Calculated properties

crystal; symmetry; system; functional; result
HfNiP; P-6m2; +1.2% biaxial strain in the (0001) plane; r2SCAN; "density of states within about 0.2 eV of the Fermi level 0.526 states/eV per atom; mean Fermi velocity 4.311 10⁵ m/s; energy relative to the unstrained cell 5.234 meV/atom; mean in-plane stress, positive in tension 4.712 GPa"
ZrTa2C2; Immm; -; SG4; density of states within about 0.2 eV of the Fermi level 0.316 states/eV per atom
SrCu2SiAs; I4mm, no. 107; -; PBEsol; "density of states within about 0.2 eV of the Fermi level 0.238 states/eV per atom; shear modulus (Hill average) 56.55 GPa; Young's modulus (Hill average) 139.6 GPa; elastic constant C11 166.8 GPa; elastic constant C12 37.77 GPa; elastic constant C13 56.10 GPa"
PdCu4; I4/m, no. 87; +2.25% uniaxial strain along [001]; PBEsol; "density of states within about 0.2 eV of the Fermi level 0.325 states/eV per atom; energy relative to the unstrained cell 1.588 meV/atom; uniaxial stress, positive in tension 1.966 GPa"